DFT results

Task: estimate the GFN1-xTB (tight binding) result for hexagonal-diamond Ge (space group P63/mmc) (at 4.5 GPa).
Answer: lowest optical phonon at the zone centre (negative if imaginary) 40.96 cm⁻¹

Q: What does PET-OMat-S+D3(BJ) (machine-learned potential) give for monoclinic ScSb3SeTe5 (space group Pm)?
A: The lowest optical phonon at the zone centre (negative if imaginary) is 43.21 cm⁻¹.

Q: What does r²SCAN give for trigonal Cd3S2Te (space group P3m1) (-3% biaxial strain in the (0001) plane)?
A: The lowest optical phonon at the zone centre (negative if imaginary) is 24.95 cm⁻¹.

Q: What does PBE give for rhombohedral ZnTlAlO4 (space group R3m)?
A: The lowest optical phonon at the zone centre (negative if imaginary) is 78.54 cm⁻¹.